1. NaDyS2 (R-3m): DFT-r2SCAN E_f -2.1 eV/atom
2. BaO2 (Cmce): DFT-r2SCAN m*h,∥c 5.0 m_0, a-axis hole effective mass 7.8 m_0, b-axis hole mass mh,b 8.1 m_0
3. Pd6AgSb (P4/mmm): DFT-r2SCAN atomic volume 16 Å^3/atom
4. MnFeO3 (Ibca): DFT-HSE06 largest sphere-integrated Fe moment magnitude 4.03 Bohr magnetons, largest sphere-integrated Mn moment magnitude 3.35 Bohr magnetons
5. weberite Na2MgInF7: DFT-r2SCAN Mg–F nearest-neighbor distance 1.94 Å, In–F nearest-neighbor distance 2.05 Å, Na–F nearest-neighbor distance 2.21 Å
6. Ca2MgIr2 (Immm): DFT-r2SCAN (remark: metallic, and in good metals electrons carry most of the heat) Pugh's ductility index (B/G) 2.43, longitudinal sound velocity 4.06 km s⁻¹, transverse wave speed cT 2.09 km s⁻¹, average sound speed v_avg 2.34 km s⁻¹, Debye temperature θD 251 K, κL,min 0.59 W/m·K
7. GdPdHg (P-62m): DFT-r2SCAN relative change in magnetic moment per unit volumetric strain, (dM/M)/(dV/V) 0.08, bulk modulus 91.5 GPa
8. SrPd3Si2 (Imma): DFT-r2SCAN electronic DOS at the Fermi energy 0.48 per eV per atom
9. YbAlPO (Pmc21): r²SCAN shifted to the HSE06 gap refractive index at 589 nm for light polarized along a 3.16, refractive index along the b axis at 589 nm 2.75, refractive index n in the crystallographic c direction at λ = 589 nm 2.86
10. Cs3KV2Br9 (C2/m): r²SCAN+U+rVV10 energy separation to the next valence band of the same spin 0.43 eV
11. Hf3Rh2Pd (P4/mmm): DFT-r2SCAN spectral position of the reflectivity minimum 460 nm, reflectance at the dip 25 %
12. K2ZnCl4 (Pnma): r²SCAN+rVV10 E(VB) − E(VB−1) 0.00 eV